rev-vdW-DF2 predicts that the band of the symmetric C-H stretch of CH3 bonded to Si (2 modes per cell) at the reacting site after the step O-H* + O-SiMe2(NMe2)* → (O)2SiMe2* + HNMe2 (earlier: SiMe2(NMe2)2 binds at O-H and loses NMe2 as HNMe2) on (0001)-oriented α-Al2O3 with a hydroxylated surface (15.3 bridging OH sites/nm²) (simulation cell of 1.4 nm²) (remark: not checked against measurements; the product may have lower forms) has an infrared intensity (per cell, field normal to the surface) of 16 km/mol. r²SCAN+rVV10 gives the band of the rock of CH3 bonded to Si (mixed with the wag of SiH2 bonded to C and Si; Si-C stretch of CH3 bonded to Si; the lower in wavenumber of 2 such; one mode per cell) at the reacting site before the step SiH2CH3* → SiH* + CH4(g) (at two bonded surface atoms (Si-SiH2CH3 and Si-H)) on Si(110) covered with hydrogen except at the reacting site (simulation cell of 1.3 nm²) (remark: not checked against measurements) an infrared intensity (per cell, field normal to the surface) of 4.9 km/mol.